DFT results

(100) La₂Sc₂Bi₂P surface [I4/mmm], 4.8 Å film | HSE06 hybrid DFT | vacuum work function 2.9 eV
LaNiAgSi2 [P4/nmm], (100) surface, 6.3 Å film | r2SCAN meta-GGA | vacuum work function 3.9 eV
Au₅Al, thin (101̄0)-oriented layer, about 13 Å thick ({11-20} on the underlying hexagonal axes), with Cu for the outermost Au | r2SCAN meta-GGA | vacuum work function 4.8 eV
(010) AlCu surface [P2₁/m], 11.9 Å film | MS-PBEl | vacuum work function 4.6 eV